Computed values

Within HSE06 ΔSCF on r2SCAN+rVV10 geometries, a surface Si atom (bonded to 4 Si, and to Si of the adsorbate; 1.7 Å below the adsorbate-free surface's top heavy atom) beside reacted SiCl2 (split into ClSi (on Si) and Cl (on Si)) on bare Si(100), with buckled dimers (p(2×2)) (coverage 0.85 per nm²) (remark: its lab check passed, but had no case like this; other products may be lower) is found to have a Si 2p3/2 binding energy (referenced to the vacuum level of the adsorbate-free surface, calibrated to one measured line) of 104.42 eV and a Si 2p3/2 BE shift from the substrate signal of 0.13 eV.